Relaxed structures from a DFT study of Be at the coincidence interface of Cu(111) with Ru(0001)

They can include metastable forms and reference structures, such as a clean host or a free molecule. Learned potentials proposed many of the starting structures, and made any amorphous part.

A slab (BeCu91Ru48), relaxed in r2SCAN with the first 25 atoms held:
140
Lattice="8.8487 2.1895 0 -6.3205 6.5684 0 0 0 34.05" pbc="T T F"
Ru 1.866 1.82 12.896
Ru -0.639 2.51 12.896
Ru 6.286 2.876 12.884
Ru 3.737 3.631 12.874
Ru 1.248 4.398 12.884
Ru -1.245 5.075 12.879
Ru 5.706 5.415 12.874
Ru -3.764 5.81 12.884
Ru 3.176 6.228 12.874
Ru -6.305 6.564 12.896
Ru 0.625 6.947 12.879
Ru -1.93 7.631 12.879
Cu 0.414 1.442 15.114
Cu 5.542 1.466 15.132
Cu 0.399 5.747 15.132
Cu -2.17 5.871 15.132
Cu 3.009 1.429 15.15
Cu 1.751 3.516 15.176
Cu -0.872 3.696 15.15
Cu 6.798 3.752 15.176
Cu -4.779 5.815 15.176
Cu 1.633 7.959 15.15
Cu 4.342 3.646 15.269
Cu -3.458 3.742 15.269
Cu 2.887 5.697 15.269
Be 0.403 1.44 4.875
Ru 3.352 2.173 6.5
Ru 0.841 2.949 6.473
Ru 7.734 3.25 6.476
Ru -1.696 3.624 6.499
Ru 5.25 3.994 6.514
Ru 2.727 4.73 6.514
Ru 0.199 5.457 6.507
Ru -2.329 6.182 6.509
Ru 4.626 6.547 6.513
Ru -4.821 6.881 6.474
Ru 2.099 7.284 6.499
Ru -0.437 8.009 6.508
Ru 1.884 1.808 8.606
Ru -0.643 2.534 8.607
Ru 6.304 2.901 8.639
Ru 3.778 3.633 8.601
Ru 1.256 4.366 8.637
Ru -1.273 5.088 8.595
Ru 5.676 5.451 8.6
Ru -3.801 5.815 8.637
Ru 3.153 6.186 8.6
Ru 0.622 6.918 8.595
Ru -1.91 7.645 8.596
Ru 2.519 8.74 8.607
Ru 3.36 2.171 10.771
Ru 0.831 2.904 10.775
Ru 7.787 3.263 10.775
Ru -1.691 3.629 10.771
Ru 5.252 3.991 10.789
Ru 2.73 4.734 10.787
Ru 0.199 5.464 10.754
Ru -2.317 6.186 10.753
Ru 4.635 6.547 10.788
Ru -4.85 6.917 10.775
Ru 2.099 7.284 10.771
Ru -0.433 8.002 10.755
Cu 1.682 0.73 17.213
Cu 0.394 2.889 17.212
Cu 8.017 2.884 17.212
Cu -0.876 5.096 17.229
Cu 0.421 7.249 17.229
Cu -2.093 7.295 17.229
Cu -2.121 2.917 17.257
Cu 2.963 2.894 17.257
Cu 5.522 2.888 17.27
Cu 1.645 5.048 17.27
Cu -3.394 5.136 17.271
Cu 4.207 5.087 17.315
Cu 2.93 7.261 17.257
Cu -0.853 2.155 19.298
Cu 1.672 2.172 19.298
Cu 4.215 2.169 19.315
Cu 6.753 2.151 19.309
Cu 0.394 4.345 19.309
Cu 5.477 4.349 19.332
Cu -2.123 4.359 19.315
Cu 2.935 4.35 19.331
Cu -5.897 6.545 19.298
Cu -0.85 6.544 19.304
Cu 1.678 6.533 19.314
Cu -3.376 6.566 19.31
Cu 4.207 6.552 19.332
Cu 0.412 1.429 21.368
Cu 2.939 1.436 21.375
Cu 5.471 1.429 21.374
Cu -3.38 3.619 21.386
Cu -0.858 3.615 21.374
Cu 1.669 3.618 21.378
Cu 4.204 3.619 21.385
Cu 6.736 3.614 21.378
Cu -4.642 5.814 21.378
Cu -2.118 5.812 21.374
Cu 0.409 5.806 21.374
Cu 2.94 5.808 21.385
Cu 1.682 7.995 21.374
Cu 1.673 0.701 23.439
Cu -2.119 2.887 23.443
Cu 0.407 2.887 23.438
Cu 2.935 2.89 23.442
Cu 5.466 2.888 23.442
Cu 7.996 2.888 23.439
Cu -3.383 5.08 23.442
Cu -0.856 5.077 23.438
Cu 1.672 5.078 23.441
Cu 4.201 5.079 23.446
Cu -2.119 7.269 23.438
Cu 0.41 7.267 23.438
Cu 2.939 7.269 23.443
Cu -0.857 2.151 25.498
Cu 1.671 2.152 25.498
Cu 4.199 2.152 25.497
Cu 6.728 2.152 25.497
Cu -2.121 4.341 25.498
Cu 0.406 4.34 25.496
Cu 2.935 4.342 25.5
Cu 5.463 4.341 25.5
Cu -5.912 6.531 25.498
Cu -3.385 6.532 25.497
Cu -0.857 6.531 25.495
Cu 1.671 6.531 25.497
Cu 4.2 6.531 25.5
Cu 0.407 1.42 27.54
Cu 2.936 1.42 27.539
Cu 5.464 1.419 27.538
Cu -3.384 3.609 27.541
Cu -0.857 3.609 27.539
Cu 1.671 3.61 27.539
Cu 4.199 3.609 27.541
Cu 6.728 3.609 27.54
Cu -4.648 5.799 27.54
Cu -2.12 5.799 27.538
Cu 0.407 5.799 27.537
Cu 2.936 5.799 27.541
Cu 1.672 7.988 27.539
